Computed values

formula  symmetry  system  functional  remark  result  experimental value
Zr48CrSi15  P1, #1  -  r2SCAN meta-GGA  -  formation energy -0.5 eV per atom  -
Ta2Be3Al  P6_3/mmc, #194  -  r2SCAN meta-GGA  -  bulk modulus 174 GPa  -
PtAg2S  Cmcm  -  r2SCAN meta-GGA  -  density 10.44 g/cm³; energy above competing phases 121 meV/atom; cohesive energy 3.73 eV/atom; states at Fermi level 0.13 per eV per atom  -
Er3CuAl3Ge2  P-62m, #189  (11-20) face  r2SCAN meta-GGA  -  surface energy 1.3 J/m²  -
LaNi2Al3  P6/mmm, #191  (11-20) face, without spin polarization  r2SCAN meta-GGA  -  work function 3.8 eV  -
MgZrO3  R3c  interstitial Kr  the study of a defect (r²SCAN, against HSE06's band edges)  -  defect's formation energy in mid-gap, under the growth that favours it 8.49 eV; interstitial's formation energy in mid-gap, from its element 8.49 eV  -
CaAu6  C2/c  (112) surface  r2SCAN meta-GGA  -  surface energy 0.9 J/m²  -
TaIr8As23  Pm, #6  -  r2SCAN meta-GGA  -  formation energy -0.4 eV per atom  -
Gd2BiI2  P-3m1, #164  -  r²SCAN+rVV10  -  barrier to sliding 1.37 meV/Å²; barrier to sliding, at the harder gap if there are two 1.37 meV/Å²  -
Mn3Ni5  Cmmm, #65  (221) face  RPBE  -  adsorption energy of N by RPBE -0.26 eV  -
Zr15TcO32  P1  -  r2SCAN meta-GGA  the magnetic order is undecided  largest atomic moment 1.67 μB; magnetisation 0.06 T; lead of parallel spins over the best other order 0.0 meV per magnetic atom  -
zirconium silicon sulfide (ZrSiS)  P4/nmm, #129  (001) face, slab: large  the study of adsorption in HSE06+D4 (starting from r²SCAN's structures)  -  adsorption energy of N by HSE06+D4 1.59 eV  -
Li3Mn3Ti2O10  P-1, #2  (11-2) face  r²SCAN+U  -  adsorption energy of H on an anion -2.00 eV  -
3R-silver indium oxide  -  -  r²SCAN+rVV10  -  density 7.26 g/cm³; energy above competing phases -22 meV/atom; cohesive energy 4.15 eV/atom  -
Pt6Si5  P21/m  (100) surface  r2SCAN meta-GGA  -  work function 4.6 eV  -
IrB  P-6m2  interstitial C  r2SCAN meta-GGA  -  binding energy of one added C atom -1.97 eV; volume that one added C atom takes up 10.1 Å³; change of the cell's net moment with one C atom added 0.00 μB  -
Dy2Ir2Sn  C2/c, #15  (101) face  r2SCAN meta-GGA  -  work function 3.8 eV  -
Ge4Se3S  P-1  -  r²SCAN+rVV10  -  calculated least direct gap 1.11 eV  -
C49 hafnium disilicide  Cmcm, #63  single antimony impurity atom  r2SCAN meta-GGA  -  heat of solution of Sb 1.19 eV; heat of solution of Sb at saturation 1.19 eV; change of volume by one atom of Sb 10.1 Å³  -
Cu2NiTeO6  Ibca, #73  -  r²SCAN+U  -  bulk modulus 167 GPa  -
aluminum antimonate (AlSbO4)  Cmmm, #65  -  r2SCAN meta-GGA  -  bulk modulus 226 GPa  -
HfMnFe4  F-43m, #216  -  r2SCAN meta-GGA  -  magnetic moment 1.9 μB per atom  -
Ni2MnGa  I4/mmm, #139  -  r²SCAN+rVV10  -  magnetic moment 1.2 μB per atom  Ni2MnGa (Fm-3m): saturation moment per atom = 1 μB (bulk samples)
σ-Ta2Ir  -  (221) face  r2SCAN meta-GGA  -  surface energy 3.0 J/m²  -